Computed values

A Hf atom (bonded to 6 O at 2.04 to 2.25 Å; 3.1 Å into the amorphous HfO2 from the electrode's outer plane) in a stack of amorphous HfO2 sandwiched between two W(110) electrodes was studied in LAK ΔSCF on r2SCAN geometries (remark: atoms' shifts narrowly missed their lab check; one small model of the interface; the stack has a lower, rebuilt form; the shift's zero is unsure by a few tenths of an eV; the frozen core made Hf's shifts 21% too large in test molecules), where its Hf 4f binding energy shift relative to the average in amorphous HfO2 at 3 to 5.5 Å from the metal equals -0.26 eV. Within HSE06//r2SCAN+rVV10, the hydroxylated monoclinic HfO2(-111) surface bearing 2.3 terminal OH/nm² and 2.3 bridging OH/nm², after 4.6 OH/nm² were substituted by Cl (1.31 nm² cell) is found to have a surface-modification-induced change in vacuum level relative to the electrostatic potential at the slab center of 1.05 eV. Within PBEsol on r2SCAN geometries, one impact of a neutral 5 eV H atom on bare Cu(111) (incident along the normal, on a line that passes 0.71 Å from Cu at the top and 1.90 Å from Cu at the top, slab at 0 K, at the moment of the greatest force on the projectile) (remark: not checked against measurements; one trajectory, not a mean; leaves out the loss to the electrons, which may be larger) is found to have a system potential energy measured from that of the unperturbed target and the free projectile of 1.51 eV. The reaction O-H* + MoO2Cl2 → O-MoOCl2(OH)* on a-Ta2O5 (4.7 OH/nm²) (1.27 nm² cell) was studied in optB88-vdW//r2SCAN+rVV10 (remark: r2SCAN+rVV10 missed its lab check on barriers; a lower path may exist; a proton moves first, over the path's highest saddle; includes a surface proton's move; one patch of a glass that a learned potential made; other bonds change too; the slab has a lower form), where its ΔE‡ (from the adsorbed state) equals 0.13 eV. gaseous Ir(O2CH)2 (name: bis(formato)iridium) was studied in B2GP-PLYP-D3(BJ)//ωB97X-D3(BJ) (remark: not checked against measurements), where its first vertical ionization energy equals 8.83 eV, its IE_ad equals 8.75 eV and its EA (vertical) equals 1.48 eV. Within r2SCAN, an O atom (bonded to 2 Ga and 1 Zn; 3.14 Å from the defect) at an O vacancy (charge +2; the missing O was bonded to 2 Ga and 2 Zn; nearest metals Ga at 2.5 Å, Zn at 2.6 Å, Zn at 3.0 Å, Ga at 3.1 Å and Zn at 3.1 Å) in amorphous GaZnO_x (Ga/Zn = 1/1) (remark: not checked against measurements; a learned potential made the glass; without the cell's charged background, about 0.2 eV higher per unit of positive charge; with the core hole its sign may differ) is found to have an initial-state contribution to the O 1s binding energy shift from the average over O atoms in the defect-free film of 0.34 eV and an O 1s binding energy shift without final-state effects, relative to the same atom in the absence of the defect of 0.29 eV. Within r2SCAN, the halfway point of the 1/2[1-11](110) slip path in a random bcc W0.917Si0.083 alloy (without segregation) (remark: not checked against measurements) is found to have a generalized stacking fault energy of 1606 mJ/m². The reaction Ga(CH3)3(g) → Ga(CH3)2* + CH3* (dissociative adsorption; Ga(CH3)2 goes to the N atom and CH3 to the Ga atom) at two bonded surface atoms (bare Ga and bare N) on clean GaN(10-10), strained by +3.0% in its plane (1.40 nm² cell) was studied in r2SCAN+rVV10 (remark: not checked against measurements), where its adsorption energy before reaction (negative if bound) equals -1.58 eV and its energy change on going from the separated reactants to the product equals -2.47 eV. Within RPBE//r2SCAN+rVV10, the reaction CH3O3S* → CH3* + O3S* at a full inhibitor layer of methanesulfonic acid (bound by MeSO3H → CH3SO3* + ½ H2; 5.7 per nm²) on bare Ru(0001) (1.57 nm² cell) (remark: r2SCAN+rVV10 missed its lab check on layers' densities and losses; a product that is written as adsorbed lies loose; the products may lie far above their lowest places) is found to have a reaction energy to the adsorbed products of 0.99 eV. An O atom (bonded to 3 Ga at 1.89 to 1.94 Å) in amorphous Ga2O3 (defect-free, quenched sample 2) was studied in HSE06 on r2SCAN geometries (remark: such values missed their lab check; a learned potential made the glass), where its ¹⁷O quadrupolar coupling constant C_Q equals 5.94 MHz. A Ti atom (bonded to 4 N at 1.94 to 2.15 Å and 1 O at 1.95 Å; 2.2 Å from the defect's centre; in the electrode's outer plane) at an N vacancy (in the electrode's outer plane) in a stack of monoclinic HfO2(010) between TiN(001) electrodes with 3.7 more O per nm² was studied in PBEsol ΔSCF on r2SCAN geometries (remark: atoms' shifts narrowly missed their lab check; one small model of the interface), where its BE(Ti 2p3/2) from the Fermi level after calibration against a single measured line equals 455.75 eV, its Ti 2p XPS peak shift on the binding-energy scale, measured from the mean position inside the defect-free electrode equals 0.32 eV, its initial-state component of the Ti 2p binding-energy shift, referenced to the average peak position inside the electrode in the defect-free structure equals 0.25 eV and its core-hole relaxation part of the Ti 2p chemical shift with respect to the average line inside the electrode in the pristine structure equals 0.07 eV. Within r2SCAN, an O atom (bonded to 4 In; 3.44 Å from the defect) at an O vacancy holding one H (charge +1; as H on metal; the missing O was bonded to 3 In; nearest metals In at 1.8 Å, In at 2.1 Å, In at 3.5 Å, In at 3.6 Å and In at 3.6 Å) in amorphous InZnO_x (In/Zn = 2/1) (remark: not checked against measurements; a learned potential made the glass; includes a lasting rearrangement of the glass; without the cell's charged background, about 0.2 eV higher per unit of positive charge; with the core hole its sign may differ) is found to have an initial-state contribution to the O 1s binding energy shift from the average over O atoms in the defect-free film of 0.11 eV and an O 1s binding energy shift without final-state effects, relative to the same atom in the absence of the defect of -0.01 eV. Within r2SCAN, Cl at the Cu/TiN coincidence phase boundary with (111) planes facing each other and N-terminated TiN (one solute atom per 0.66 nm², matched at 4:3 surface cells, rotated by 30°, TiN strained by -2.4% and -2.4%) (remark: this method missed its lab check; an idealized interface, with no sites tried inside the TiN) is found to have a Rice-Wang change in cleavage work per impurity atom (negative when embrittling), impurity left on the TiN side of the cleaved interface of -3.41 eV and a ΔW_sep/A, solute on the TiN fracture surface of -0.82 J/m2. Within HSE06 (partly with r2SCAN force constants) + T-matrix and Boltzmann transport, Pt replacing Al in wurtzite AlN (charge -3, Pt relaxed off the site, no free-carrier scattering, 1e20 defects/cm³, averaged over directions) (remark: the same calculation in r2SCAN missed its lab check on dopants that give free carriers; the defect's scattering is probably a little low) is found to have a κph at 300 K for a 20 nm phonon-boundary scattering length of 24.0 W/m-K, a κph at 300 K for a 100 nm phonon-boundary scattering length of 42.8 W/m-K and a κph at 300 K for a 1000 nm phonon-boundary scattering length of 57.8 W/m-K. Within optB88-vdW//rev-vdW-DF2, the dissociation of Al(iPr-AMD)(C2H5)2* into Al(C2H5)2* and iPr-AMD* on the Al/Ni-terminated NiAl(110) surface (iPr-amd: N,N'-diisopropylacetamidinate) (remark: the same calculation in rev-vdW-DF2 missed its lab check; a much lower path may exist; DFT didn't follow the whole path) is found to have a forward activation barrier from the adsorbed reactant of 1.21 eV and a saddle-point energy with respect to the gaseous reactant of 0.06 eV. An O atom (neighbours Ga at 1.81 Å (which has 4 O), Zn at 1.86 Å (3 O), In at 2.44 Å (4 O); 3.69 Å from the defect) at an O vacancy holding one H (charge -1; as H on metal; the missing O was bonded to 2 In and 1 Ga; nearest metals Ga at 1.7 Å, In at 2.6 Å, Ga at 3.2 Å, Zn at 3.3 Å and In at 3.5 Å) in a-InGaZnO4 at a low density of 4.75 g/cm³ was studied in r2SCAN ΔSCF (remark: not checked against measurements; a learned potential made the glass; it may ionize in a larger cell; metals trap two of the electrons, and in HSE06 such forms are almost never as stable as charge +1; without the cell's charged background, about 0.2 eV higher per unit of positive charge), where its O 1s XPS binding energy shift vs. the mean over O atoms in the defect-free film equals -0.89 eV. Within r2SCAN+rVV10, the reaction CHO2* + H2 → HCOOH + H* at a full inhibitor layer of HCOOH (bound by HCOOH + OH* → CHO2* + H2O; 4.5 per nm²) on amorphous Al2O3 with 7.2 OH per nm² (1.11 nm² cell) (remark: one patch of a glass that a learned potential made; the slab has a lower form) is found to have a final-state (FS) bond length of the new H–Al bond of 1.60 Å. Within RPBE//r2SCAN+rVV10, the reaction Pd* + 2 Cl* → Pd vacancy + PdCl2(g) at a top Pd atom (originally bonded to 4 Cl) on α-PdCl2, (110) surface (1.55 nm² cell) (remark: not checked against measurements; another spin state is close in energy) is found to have an etch product desorption energy of 2.37 eV. Within RPBE//rev-vdW-DF2, the reaction SiHOCH(CH3)2* → SiOCH(CH3)2* + H* on Si-terminated C49-TiSi2(021) (axes a < c < b) (remark: the surface itself rearranges; the top lies below the separated reactants or products) is found to have a forward activation barrier from the adsorbed reactant of -0.12 eV. Within harmonic transition-state theory on optB88-vdW//rev-vdW-DF2, H atom transfer from adsorbed SiH2I to the Si-terminated TaSi2(10-12) surface, leaving SiHI* (remark: the same calculation in rev-vdW-DF2 missed its lab check on barriers) is found to have a 200 °C forward rate constant, log10(k/s⁻¹) of 11.2, a 300 °C forward rate constant, log10(k/s⁻¹) of 11.5, a 400 °C forward rate constant, log10(k/s⁻¹) of 11.8 and a common logarithm of the rate constant of the back reaction in s⁻¹ per site, at 300 °C and unit coverages of 9.6. A vacant Si site in sinoite (Si2N2O) (net spin 0 μB at charge 0 and 1 μB at charge -1, in a metastable form at charge 0) was studied in HISS (remark: a lower electronic state was found; one charge is never the lowest (negative U); the carrier changes its orbital on the way; one vibration describes it poorly; such barriers missed their lab check, and real ones can be far lower), where its activation barrier for capture of an electron at charge 0, Marcus model equals 1.30 eV, its classical activation energy for hole capture at charge -1, from the CC diagram equals 0.38 eV and its activation barrier for capture of a hole at charge -1, Marcus model equals 0.12 eV. Within r2SCAN+rVV10, the reaction SiH3CH3(g) → SiH2CH3* + H* (dissociative adsorption) at the two atoms of one dimer (bare Si and bare Si) on bare Si(001)-2×1 surface with one As atom occupying the closest equivalent top-layer position that has no bond to the site (2.36 nm² cell) is found to have a ZPE shift of the forward reaction barrier, from the adsorbed state of -0.02 eV, a zero-point vibrational contribution to the energy of the activated complex, relative to the separated reactants of 0.01 eV, a zero-point correction to E_ads before reaction of 0.03 eV and a ΔZPE of reaction (separated reactants → product) of 0.05 eV. Within r2SCAN+rVV10//rev-vdW-DF2, CH3Cl adsorbed on Si-terminated ZrSi2(021) (axes c < a < b) (remark: the same calculation in rev-vdW-DF2 missed its lab check on binding energies) is found to have a free energy of adsorption with harmonic vibrational contributions at 200 °C and 10 Pa of 0.64 eV, a free energy of adsorption with harmonic vibrational contributions at 300 °C and 10 Pa of 0.85 eV and a free energy of adsorption with harmonic vibrational contributions at 400 °C and 10 Pa of 1.07 eV. Within r2SCAN+rVV10, the etch step (*Ge)(*GeF)(*Si)SiF → the surface without it + SiF2(g) (SiF2 leaving, with its neighbour's F) on Si0.5Ge0.5(100)-(2×1) with one F per dimer atom (at a site where one Si atom starts bonded to F at 1.59, Si at 2.36, Ge at 2.39, Ge at 2.47 Å, 1.22 nm² cell) (remark: this method missed its lab check on barriers; for the first to leave a perfect terrace; one random arrangement of the alloy; other bonds change too; the products lie above the transition state; the saddle covers only part of the step; the saddle may be that of another motion) is found to have an overall barrier including desorption (largest rise from any state to a later one) of 3.31 eV. Within CCSD(T)//ωB97X-D3(BJ), the gas-phase dissociative ionization e⁻ + BCl2(O2CH) → BCl2 + O2CH⁺ (rearranged) + 2 e⁻ (remark: not checked against measurements) is found to have a 0 K thermochemical threshold energy of 13.13 eV. Within r2SCAN, an extra Zn atom in amorphous MgAl2O4 (charge +2, mean over cells' lowest sites) (remark: this method missed its lab check; a learned potential made the glass) is found to have a dNN of Zn of 1.98 Å. The etch step *AuCl2 + *Cl → AuCl3(g) (the Au is an adatom, and takes Cl from the terrace) on Au(111) with 5.2 Cl per nm² on its terrace (1.16 nm² cell) was studied in r2SCAN+rVV10, where its ZPVE correction to the reaction energy to the isolated products equals -0.02 eV. Within r2SCAN+rVV10//rev-vdW-DF2, the (112) surface of ZrAl3 (space group I4/mmm) (outer planes as cut: Al2/AlZr/Al2/AlZr at depths of 0.0/0.7/1.3/2.0 Å, axes: 4.0 × 4.0 × 17.3 Å) (remark: not checked against measurements) is found to have a surface energy σ (at mid-range chemical potentials) of 1.7 J/m2. Within r2SCAN, 1/3[-12-10](10-10) slip in ZnO (space group P6_3mc) (between atomic planes 1.86 Å apart, under 2% compressive biaxial strain in the plane) (remark: not checked against measurements) is found to have an unstable stacking fault energy γ_usf with relaxation only normal to the slip plane of 976 mJ/m², a u_max/u_slip on the γ-line, with relaxation only perpendicular to the slip plane of 0.5 and an ideal shear strength (atoms relaxed only normal to the slip plane) of 10.38 GPa. Within HSE06 at r2SCAN's lattice, a pair made of a vacant N site and C replacing N in β-Si3N4 (charge 0, Cs symmetry, local vibrational mode: the only one, mainly a stretch of Si-C) is found to have a harmonic vibrational frequency of 1221 cm^-1. the gas-phase dissociative electron attachment e⁻ + 1,4-C6H4F2 → C6H3F2⁻ (SMILES Fc1[c]cc(F)cc1) + H (parent molecule: 1,4-difluorobenzene) was studied in PBE0-D3(BJ)//ωB97X-D3(BJ) (remark: not checked against measurements), where its 0 K thermochemical threshold energy equals 2.96 eV. Within ωB97M-V//ωB97X-D3(BJ), gaseous Ag(dmae) (name: (2-dimethylaminoethoxo)silver) is found to have a ΔE_relax (cation, neutral geometry → cation geometry) of -0.28 eV and an energy change of the anion on optimisation from the neutral geometry to a rearranged minimum of -0.27 eV.